{"compound": "cubic AlNi", "space_group": "No. 221", "system": "fully relaxed (110)[001] shear deformation", "method": "r2SCAN meta-GGA", "remark": "past the first instability in r2SCAN", "d(Ni–Al) of the most stretched bond at shear strain γ = 21% [angstrom]": 2.806, "d(Ni–Al) of the most stretched bond at shear strain γ = 24.5% [angstrom]": 2.870, "d(Ni–Al) of the most stretched bond at shear strain γ = 28% [angstrom]": 2.935, "d(Ni–Al) of the most stretched bond at shear strain γ = 31.5% [angstrom]": 2.999}